Simulation summary

rock salt lanthanum monophosphide (space group Fm$\bar{3}$m) (-1.5% equibiaxial strain in (001)) was studied in PBE+D3(BJ) (remark: doubtful), where its density of electronic states g(E) within roughly 0.2 eV on either side of the Fermi level equals 0.119 states/eV per atom.
Within r²SCAN, tantalum(V) oxide (Ta$_2$O$_5$) (space group Cm) is found to have an a of 12.67 Å, a b of 7.003 Å, a c lattice constant of 7.166 Å, a ρ$_{calc}$ of 8.155 g/cc, a ⟨d$_{NN}$⟩ of 1.939 Å and an angle β between the conventional lattice vectors a and c of 121.9 deg. Measurements on Ta2O5 (orthorhombic) find a density of 8 g/cm³.
cubic perovskite BZO (+4.5% equibiaxial strain in (001)) was studied in rigid-ion Morse (force field), where its energy relative to the unstrained structure equals 65.70 meV per atom and its ⟨σ$_∥$⟩ (tension positive) equals 14.06 GPa.
Within PBEsol, a sheet of Ga2Te3 (on the lattice of In2Te3) is found to have a workfunction of 5.35 eV.
Within PBE, Ca$_2$AsF (space group R$\bar{3}$m) is found to have a cell volume per atom of 22.6 Å³ per atom.
Ti$_2$Zr (space group I4/mmm) was studied in PET-OMAD-S (machine-learned potential), where its ΔH$_f$ equals 0.06 eV/atom.
Sn (space group Pm-3m) was studied in r²SCAN, where its density of electronic states g(E) within roughly 0.4 eV on either side of the Fermi level equals 0.534 states/eV per atom.
Ca3ZnO4 (space group Pm-3m) was studied in LDA, where its bulk modulus K equals 135 GPa.